Calculated properties

Compound  Symmetry  Functional  States at the Fermi level per eV per atom of its element (Ti 3d)  States at the Fermi level per eV per atom of its element (Ge 4s)  States at the Fermi level per eV per atom of its element (Ge 4p)  States at the Fermi level per eV per atom of its element (Sb 5s)  States at the Fermi level per eV per atom of its element (Sb 5p)
tetragonal Ti₅GeSb₂  I4/mcm  r2SCAN  1.15  0.003  0.092  0.008  0.068